Calculated properties

Calculations on a substitutional carbon dopant adjacent to a vacancy in diamond cubic silicon (charge +1, spin 1/2, about C3v symmetry, nucleus: Si with 3 Si at 2.34 to 2.37 Å, 4.34 Å from the atom with the most spin, mean of 3 alike) with r2SCAN on HSE06 geometries (remark: sensitive to the k-mesh; rough, as it's sensitive to the k-mesh; the isotropic part lacks core polarization) yield an A_iso(²⁹Si) of -6.92 MHz and a ²⁹Si dipolar hyperfine coupling T (A∥ = a_iso + 2T) of -1.46 MHz. Calculations on an O atom (bonded to 2 In and 1 Zn; 3.12 Å from the defect) at interstitial H (charge -1; as a hydroxyl; nearest metals Zn at 2.4 Å, In at 2.6 Å, In at 3.0 Å, Ga at 3.2 Å and Ga at 3.2 Å) in low-density non-crystalline InGaZnO4 (mass density 5.24 g/cm³) with LAK on r2SCAN geometries (remark: such values missed their lab check; a learned potential made the glass; metals trap two of the electrons, and in HSE06 such forms are almost never as stable as charge +1; includes a lasting rearrangement of the glass) yield an electric quadrupole coupling constant C_Q of the O-17 nucleus of 4.04 MHz. With HISS, we obtain for O-vacancy defect near the interface of an amorphous HfO2 film on amorphous InGaZnO4 (6.4 Å into the amorphous InGaZnO4 from interface 1, at a site bonded to 1 Ga + 2 In + 1 Zn) (remark: one site in one model; a metastable level in HSE06; the glass itself may hold the carrier; the same calculation in HSE06 missed its lab check) an E_t − E_v (+1/0), a-InGaZnO4 of 2.58 eV. Calculations on a Si dangling bond (backed by two Si and one Ge, a centre of the Pb family) near the interface of SiO2 on Si0.75Ge0.25(001) strained to Si (0.9 Å into the Si0.75Ge0.25 from interface 1, total charge -1, reaction: Si-H + H in a bond of the channel → bare Si + H2) with r²SCAN (remark: one path at one site in one model; the bonds that change differ from those named; the products have a lower arrangement; the same calculation in HSE06 missed its lab check) yield an energy of the final state relative to the neutral dangling bond alone, H2 in the gas and an electron at the conduction edge of Si0.75Ge0.25 of -0.02 eV. With r²SCAN, we obtain for an O atom (bonded to 1 In and 3 Zn; 3.45 Å from the defect) at an O vacancy holding two H (charge +2; as one H on metal and a hydroxyl; the missing O was bonded to 3 In and 1 Zn; nearest metals In at 2.0 Å, In at 2.5 Å, In at 2.6 Å, Zn at 2.6 Å and In at 3.6 Å) in a-InGaZnO (In:Ga:Zn = 5:1:3) (remark: such values missed their lab check; a learned potential made the glass) an electric quadrupole coupling constant C_Q of the O-17 nucleus of 3.12 MHz and a quadrupolar asymmetry parameter η_Q of 0.30. With r²SCAN, we obtain for interstitial H in zinc-blende AlAs (F-43m) (charge -1, C2v symmetry, local vibrational mode: the highest of 4) (remark: the cell may be too small) a harmonic frequency shift on replacing the defect's hydrogen with deuterium of -327.6 cm-1 and a harmonic frequency ratio r = ω(H)/ω(D) for deuterium substitution of the defect's hydrogen of 1.409. Calculations on isopropoxodimethylaluminium adsorbed on H/O/TiN(111) with a full O layer on the next-layer N sites and an H:O ratio of 1:3, H sitting on O (0.93 nm² cell) with transition-state theory on r2SCAN+rVV10 (remark: not checked against measurements) yield an Arrhenius activation energy for molecular desorption (250 °C) of 0.60 eV, a log10 of the attempt frequency for molecular desorption in s⁻¹ at 250 °C of 17.9, a decadic logarithm of the molecular desorption rate constant in s⁻¹ at 150 °C of 10.7, a decadic logarithm of the molecular desorption rate constant in s⁻¹ at 250 °C of 12.1 and a decadic logarithm of the molecular desorption rate constant in s⁻¹ at 350 °C of 13.0. With PBE0-D3(BJ)//ωB97X-D3(BJ), we obtain for the gas-phase reaction e + BHBr2 → BHBr + Br⁺ + 2e (remark: not checked against measurements) an E_th (thermochemical, 0 K) of 16.13 eV. Calculations on the etch step *ZrF4 + HCl(g) → *ZrF4-Cl + H (on 1 O) (HCl splitting its H-Cl bond) on fluorinated monoclinic ZrO2(-111), with 18.0 F per nm² (at a site with one Zr that starts bonded to O at 1.97, O at 1.99, O at 2.24, F at 2.02, F at 2.07, F at 2.16 and F at 2.36 Å, 1.33 nm² cell) with rev-vdW-DF2//r2SCAN+rVV10 (remark: not checked against measurements; a lower path may exist; the product is barely a minimum; the saddle may be that of another motion; the surface is metastable, as it has a lower form) yield an activation energy of the reverse reaction of 0.01 eV. With HSE06-D3(BJ)//r2SCAN+rVV10, we obtain for the reaction Zn(C2H5)* + F* + C2H6(g) → Zn(C2H5)2* + HF(g) at a top Zn atom (originally bonded to 4 F and 1 O) on F-terminated wurtzite ZnO(10-10) with 11.9 F/nm² (1.34 nm² cell) (remark: not checked against measurements; a state may be metastable; the surface is metastable, as it has a lower form) a ligand uptake energy (negative = exothermic) of 1.58 eV. Calculations on the reaction [C6H6N]* + HfCp2Cl2 → Cl* + [C6H6N]Hf(C5H5)2Cl (HfCp2Cl2 = dichlorobis(cyclopentadienyl)hafnium) at a full inhibitor layer of aniline (bound by aniline + OH* → C6H6N* + H2O; 4.2 per nm²), less one molecule per cell, on amorphous HfO2 with 6.7 OH per nm² (1.19 nm² cell) with optB88-vdW//r2SCAN+rVV10 (remark: not checked against measurements; from a constrained structure, not a true saddle; one patch of a glass that a learned potential made) yield an apparent activation energy relative to the separated reactants of 0.92 eV and an activation energy from the adsorbed state of 2.03 eV. With PBEsol on HSE06 geometries, we obtain for carbon at the oxygen position adjacent to the oxygen vacancy in sapphire (aluminum oxide) (charge +1, spin 1/2, about C1 symmetry, nucleus: O with 4 Al at 1.87 to 1.98 Å, 2.82 Å from the atom with the most spin) an isotropic hyperfine parameter a for ¹⁷O of -8.11 MHz, a ¹⁷O anisotropic HFCC A_aniso (A∥ = A_iso + 2A_aniso) of -3.24 MHz, a ¹⁷O quadrupolar coupling constant C_Q of 1.76 MHz and a N↑ − N↓ in the atom's Voronoi cell of 0.019 electrons.